Calculated properties

Compound	Case	Functional	Remark	Binding energy of occupied level 37 (counted from the highest, with levels of like energy grouped) [eV]	Binding energy of occupied level 38 (counted from the highest, with levels of like energy grouped) [eV]	Binding energy of occupied level 39 (counted from the highest, with levels of like energy grouped) [eV]	Binding energy of occupied level 40 (counted from the highest, with levels of like energy grouped) [eV]	Binding energy of occupied level 41 (counted from the highest, with levels of like energy grouped) [eV]	Binding energy of occupied level 42 (counted from the highest, with levels of like energy grouped) [eV]
gaseous Cu(OH)(dmap)	name: (1-dimethylamino-2-propoxo)(hydroxo)copper	G0W0@ωB97X-D3(BJ)//ωB97X-D3(BJ)	not checked against measurements	16.5	17.1	17.3	17.4	19.0	20.7
gaseous NiCl2(tmeda)	name: dichloro(tetramethylethylenediamine)nickel	G0W0@ωB97X-D3(BJ)//ωB97X-D3(BJ)	not checked against measurements	17.7	20.0	21.1	22.6	22.7	22.8